Computed values

PBEsol with the coupling to phonons predicts that ScMo2B6 (R-3m, rhombohedral) has a Sommerfeld coefficient γ of 14.27 mJ/(mol K²).

PBEsol, harmonic predicts that PrPd2H2 (P6/mmm, hexagonal) has a top of the phonon spectrum by PBEsol of 1394 cm⁻¹, a most imaginary phonon (negative, or 0 if there is none) by PBEsol of 0 cm⁻¹, a lowest optical phonon at Γ (negative if imaginary) by PBEsol of 65 cm⁻¹, a mean frequency of H's phonons by PBEsol of 846 cm⁻¹, a root-mean-square displacement of H along one axis at 298 K by PBEsol of 0.178 Å and a root-mean-square displacement of H along one axis at 0 K by PBEsol of 0.1522 Å.

DFT-PBEsol gives Ba8Pt3As (P-3m1, trigonal) a volume of 45 Å³ per atom.

DFT-r2SCAN predicts that Pt4Se3Br2 (I-4m2, tetragonal) has a net moment of 0.0 μB per atom.

DFT-r2SCAN gives Ba4ZrB9N9F12 (C2, monoclinic) an electronic permittivity by r2SCAN of 2.88.

r2SCAN+rVV10 predicts that Zr3PSBr3 (P3m1, trigonal) has a volume of 24 Å³ per atom.

DFT-HSE06 predicts that Pb2GeTeSe2 (P3m1, trigonal) has a theoretical least direct gap of 0.88 eV.

DFT-r2SCAN predicts that LiBiO3 (R-3) has a static permittivity of 13.

HSE06, intrinsic part, bands filled at 300 K gives YPt3H4 (P63/mmc) a spin Hall conductivity in HSE06 of 193 ħ/e S/cm and a spin Hall conductivity in HSE06 with the spin along its own flow of 225 ħ/e S/cm.

r2SCAN, harmonic gives TiMoH3 (P4/nmm, tetragonal) (element: H) a lowest optical phonon at Γ (negative if imaginary) by r2SCAN of 129 cm⁻¹, a highest phonon at Γ without the LO shift by r2SCAN of 1354 cm⁻¹, a lowest phonon among the waves that double the cell (negative if imaginary) by r2SCAN of 50 cm⁻¹, a most imaginary phonon (negative, or 0 if there is none) by r2SCAN of 0 cm⁻¹, a top of the phonon spectrum by r2SCAN of 1397 cm⁻¹ and a mean phonon frequency by r2SCAN of 832 cm⁻¹.

r2SCAN+rVV10 predicts that Pb2GeSe3 (P-3m1, trigonal) has a net moment of 0.0 μB per atom.

r2SCAN, static, by perturbation theory gives PTeO4F (Ima2) a powder-averaged static d of 1.29 pm/V and a largest static d for like polarisations of 1.81 pm/V.

DFT-HSE06 gives Na4SnS4 (P-42_1c, tetragonal) a theoretical least direct gap of 3.21 eV and a theoretical band gap with spin-orbit coupling of 3.21 eV. When Na4SnS4 (tetragonal, second modification) is measured, the band gap is 3.25 eV.

r2SCAN+rVV10 gives SrPtSn (Pnma, orthorhombic) a spin polarisation of the current, negative for the minority spin of 0.0 %, a root-mean-square Fermi velocity of 5.46 10⁵ m/s, a lowest plasma frequency of any direction of 2.91 eV, a resistivity times mean free path of 23.8 10⁻¹⁶ Ω m², a resistivity times mean free path, along the best axis of 19.4 10⁻¹⁶ Ω m² and a resistivity times mean free path, along the worst axis of 31.9 10⁻¹⁶ Ω m².

DFT-HSE06 predicts that Zn6Ge3Se5S7 (P1, triclinic) has a theoretical least direct gap of 2.49 eV.

DFT-r2SCAN predicts that LiSnP (R3m, rhombohedral) has a density of 3.69 g/cm³, an energy above competing phases of 37 meV/atom and a cohesive energy of 3.11 eV/atom.

DFT-HSE06 gives Zn3ScAlO6 (R3m) a theoretical least direct gap of 3.90 eV.

linear response in PBEsol gives Ti2ZnN (P63/mmc) an electron-phonon coupling λ of 0.41.

DFT-r2SCAN predicts that KP8 (P1) has a volume of 28 Å³ per atom.

r2SCAN+rVV10 gives Bi2PoSe2 (R-3m, rhombohedral) an energy of formation of -0.3 eV per atom.

DFT-r2SCAN predicts that NaIrO3 (Pm-3m) has a volume of 11 Å³ per atom.

r2SCAN+rVV10 predicts that Ca3SnS4 (R3m) has a density-of-states mass of the electrons of 0.72 mₑ, an electron mass in the lightest direction of 0.26 mₑ, an electron mass in the heaviest direction of 0.29 mₑ, an electrons' distance to the next band at their edge of 0.00 eV, a density-of-states mass of the holes of 0.05 mₑ and a hole mass in the lightest direction of 0.05 mₑ.

DFT-r2SCAN predicts that CaTh2As3 (Immm) has a resistivity at 300 K of 27 μΩ cm.

r2SCAN+rVV10 predicts that K3AlF6 (P2_1/c, monoclinic) (without spin polarization) has an energy of formation of -3.5 eV per atom. Measurements on K3AlF6 (I41/a) find a formation enthalpy of -3326.3 kJ/mol, or -3.4475 eV/atom (298 K).